Calculations on trigonal GaIn2P3 (P3m1, trigonal) with LDA yield an E_f of -0.25 eV/atom.
Calculations on Sn11C (P3m1) with PBEsol yield an E_f of 0.34 eV/atom.
With r²SCAN, we obtain for trigonal GaCsNH (P3m1, trigonal) an E_f of -0.13 eV/atom.
Calculations on cubic InTlFr2Cl6 (Fm-3m, cubic) with r²SCAN yield an E_f of -1.76 eV/atom.
With HSE06, we obtain for orthorhombic MoTiGe2Si2 (Amm2, orthorhombic) an E_f of -0.31 eV/atom.
Calculations on tetragonal SnMg2GeP4 (I-4, tetragonal) with PBEsol yield an E_f of -0.29 eV/atom.
Calculations on monoclinic W2VS4 (C2/m, monoclinic) with WC (remark: doubtful: it includes the strain energy of another functional's geometry) yield an E_f of -0.80 eV/atom.
With PBEsol, we obtain for monoclinic AuMgKSe2 (P2/c, monoclinic) an E_f of -0.90 eV/atom.
With TPSS, we obtain for monoclinic ordered Sn0.25Si0.75 (Cm, monoclinic) (remark: doubtful: it includes the strain energy of another functional's geometry) an E_f of 0.12 eV/atom.
Calculations on tetragonal ZnRbP (P4/nmm, tetragonal) with r²SCAN yield an E_f of -0.49 eV/atom.
With r²SCAN, we obtain for rhombohedral MgSrSeTe (R3m, rhombohedral) an E_f of -1.64 eV/atom.
With r²SCAN, we obtain for orthorhombic PtCuRu2O8 (Immm, orthorhombic) an E_f of -0.89 eV/atom.
With r²SCAN, we obtain for cubic NbSnBa2O6 (Fm-3m, cubic) an E_f of -2.76 eV/atom.
Calculations on Ag4Au2In (Cm) with PET-OMAD-S (machine-learned potential) yield an E_f of -0.08 eV/atom.
With PBEsol+D3(BJ), we obtain for Cs3RbAu2P2 (Pm) an E_f of -0.54 eV/atom.
Calculations on orthorhombic RuV5 (Cmmm, orthorhombic) with r²SCAN yield an E_f of -0.26 eV/atom.